First-principles data

Calculations on a vacancy–nitrogen defect pair (V_In–N_O) in cubic In2O3 with HSE yield a metastable transition level (4+/3+) above E_v of 1.78 eV, a metastable transition level (4+/3+) below E_c of 0.82 eV, a metastable triple donor level (3+/2+) above E_v of 0.26 eV, a metastable triple donor level (3+/2+) below E_c of 2.35 eV, a metastable double donor level (2+/1+) above E_v of 2.41 eV and a metastable double donor level (2+/1+) below E_c of 0.19 eV.